Computed values

compound; symmetry; case; functional; result; experiment
rhombohedral Mg₄Ga₃B₆; R3̄m; (0001) surface; r²SCAN; surface energy 0.80 J/m2; -
β-molybdenum monoboride; Cmcm; -; r²SCAN; "density 8.61 g/cm³; energy above competing phases 12 meV/atom; cohesive energy 6.42 eV/atom; states at Fermi level 0.43 per eV per atom"; density 8.4 g/cm³ (β)
CuAlSiSe4; P222; -; HSE06+D3; volume 21.7 Å³/atom; -
monoclinic RaBeSe₂; P2₁/c; -; r2SCAN+rVV10; "density 6.05 g/cm³; energy above competing phases 46 meV/atom; cohesive energy 4.29 eV/atom"; -
beta-K2SO4-type barium orthosilicate; -; -; r²SCAN; "density 5.44 g/cm³; energy above competing phases -76 meV/atom; cohesive energy 6.14 eV/atom"; density 5.4 g/cm³
tetragonal SrBe₂H₆; I4/mmm; -; HSE; calculated least direct gap 3.67 eV; -
system of composition CBr₂(CN)₂; -; -; the DFT code (rVV10); "lattice energy 85.1 kJ/mol; molar volume 85.0 cm³/mol"; -
rhombohedral Ba₂PdH; R3̄m; -; GGA-PBEsol; volume 28.4 Å³/atom; -